Simulation summary

Zr3Zn3N in Fd-3m, Au substituting for Zn (12-fold site), 1 in 12 / GGA-PBEsol / DOS within ~0.4 eV of EF: 0.653 states/eV per atom
La4CoBi2 in I4/mmm, (100) surface, 9.9 Å film / r²SCAN / work function: 2.86 eV
ScSe in P63/mmc / SG4 / DOS within ~0.4 eV of EF: 0.462 states/eV per atom
scrutinyite (PbO₂) / HSE / calculated minimum vertical band gap: 0.206 eV
CoNi in P-6m2, Au substituting for Ni, 8.33% Au / GGA-PBEsol / cell length a: 2.473 Å / cell parameter along the c axis: 4.038 Å / avg. dopant–NN distance (12 neighbors): 2.533 Å / ΔV/V (per-atom volumes): 2.857 %
orthorhombic Au₈Ag₃Al₂(010) surface in Cmmm, No. 65, t_film = 14.9 Å / r²SCAN / surface energy σ: 1.10 J m-2
Ba2Pd6AlSb in R-3m, (11-20) surface, 6.8 Å film / HISS / calculated electronic band gap: 0.00 eV
cotunnite-type EuCl₂(010) surface, t_film = 8.8 Å / vdW-DF2 / magnetic moment per atom: 2.33 μ_B/atom
rhombohedral CaSnO₃ in R3̄, No. 148, gold-for-tin substitution (Au_Sn), doped with 12.5% gold / HSE / cell length a: 5.501 Å / cell parameter along the c axis: 15.32 Å / avg. dopant–NN distance (6 neighbors): 2.106 Å / ΔV/V (per-atom volumes): 0.158 %
tetragonal Sc₂Pd₂Ag in P4/mbm, No. 127 / PET-OMAD-S (machine-learned potential) / cell volume per atom: 17.9 Å³/atom
orthorhombic Lu₃TaO₇ in C222₁, No. 20, titanium-for-lutetium substitution (Ti_Lu) (7-fold site), site fraction 1/12 / r2SCAN+rVV10 (remark: doubtful) / calculated widest band gap in the vicinity of the Fermi level: 2.981 eV
orthorhombic ordered Cd₀.₈₇₅Zn₀.₁₂₅S in Amm2, No. 38, selenium-for-sulfur substitution (Se_S) (site 1 of 6), site fraction 1/16 / r²SCAN / cell length a: 4.114 Å / b-axis length: 8.248 Å / cell parameter along the c axis: 23.36 Å / avg. dopant–NN distance (4 neighbors): 2.626 Å / ΔV/V (per-atom volumes): 0.800 %
HfPd2Au6, (100) film, about 12 Å thick (on the ordered crystal's own axes), with Hg for the outermost Au / WC / calculated electronic band gap: 0.00 eV
cubic MnRuCoSi(110) surface in F4̄3m, No. 216, t_film = 8.1 Å / TM (remark: doubtful: it includes the strain energy of another functional's geometry) / surface energy σ: 2.72 J m-2
hexagonal CaMg₆Zn₆ in P6/mmm, No. 191 / r²SCAN / cell length a: 5.406 Å / cell parameter along the c axis: 9.561 Å
rhombohedral Li₂SeI₆ in R3̄, No. 148, 2D sheet, 1L / r2SCAN+D4 / VBM depth below vacuum: 6.61 eV
tetragonal LiAg₃Cl₄(100) surface in I4̄2m, No. 121, t_film = 8.7 Å / HSE / surface energy σ: 0.29 J m-2
monoclinic Yb₂OS₂(010) surface in P2₁/c, No. 14, t_film = 10.0 Å / r²SCAN / average nearest-neighbour interatomic distance: 2.336 Å / film thickness measured between the outermost atomic centers: 9.609 Å / min. internuclear distance: 2.081 Å
RbLiTeCl6 in P312, (11-20) surface, 6.6 Å film / PET-OMat-S (machine-learned potential) / surface energy σ: 0.18 J m-2
Sc3SnN2 in P63/mmc, neutral Sc-on-Sn antisite, 36-atom cell, from the pure elements / r²SCAN / defect formation energy: 1.81 eV
trigonal Cs₂ScCoBr₆ in P3̄m1, No. 164 / GGA-PBEsol (remark: doubtful) / orientationally averaged effective hole mass (harmonic average): 6.818 m_e
tetragonal BaYF₅ in P4/mmm, No. 123 / HSE / calculated widest band gap in the vicinity of the Fermi level: 8.851 eV / calculated energy gap between occupied and unoccupied states: 8.851 eV
NbWSe2Te2 in Cm / r2SCAN+rVV10 / DOS within ~0.4 eV of EF: 0.569 states/eV per atom
monoclinic La₂Mn₂CGe₂(010) surface in C2/m, No. 12, t_film = 6.1 Å / r²SCAN / DOS within ~0.2 eV of EF: 0.432 states/eV per atom / spin polarization near EF: 35.71 % / maximum local spin moment: 3.224 μ_B
triclinic As₄SO₃ in P1, No. 1 / rVV10 / E_form: -0.58 eV atom⁻¹
tetragonal ScIrAu₂ in P4/mmm, No. 123, neutral gold-on-iridium antisite (Au_Ir), supercell size: 32 atoms, reference: pure elements / r²SCAN / defect formation energy: 0.45 eV
hexagonal CaMgIn in P6̄2m, No. 189 / r²SCAN / E_form: -0.42 eV atom⁻¹
trigonal ordered Cd₀.₅Zn₀.₅S₀.₁₂₅Se₀.₈₇₅ in P3m1, No. 156, neutral cadmium-site vacancy (V_Cd) (site 4 of 4), 48 atoms per supercell / r²SCAN / mean radial displacement of the defect's first coordination shell (positive outward): -0.281 Å / maximum change in position of a host atom: 0.289 Å
monoclinic CaYCuTe₃ in P2₁/m, No. 11 / r2SCAN-L (remark: doubtful: it includes the strain energy of another functional's geometry) / E_form: -1.29 eV atom⁻¹
monoclinic AgSn₂Bi(001) surface in P2₁/m, No. 11, t_film = 11.1 Å / HSE / work function: 4.11 eV
hexagonal SrAl₂P₂ in P6₃/mmc, No. 194, silicon-for-aluminum substitution (Si_Al), site fraction 1/12 / GGA-PBEsol / substitution energy: 1.02 eV
tetragonal ZrTi₅N₆ in P4/mmm, No. 123, neutral native nitrogen interstitial (Nᵢ), supercell size: 48 atoms, reference: pure elements / GGA-PBEsol / defect formation energy: 3.12 eV